Calculated properties

With r²SCAN, we obtain for intermetallic NbRu35 [P-6m2, #187] (nonmagnetic calculation) an average volume per atom of 13.6 Å^3/atom.